PBE+D3(BJ) predicts that In3SbP2 in I-4m2 (remark: doubtful: the cell and its end members may not have kept one structure) has an energy of mixing from InSb and InP in the F-43m structure of 42.72 meV/atom.